Computed values

Task: estimate the r²SCAN result for Ca2Ni6GeC (space group R-3m).
Answer: ε_1 at 633 nm -5.1 and imaginary part of the relative permittivity at 633 nm 12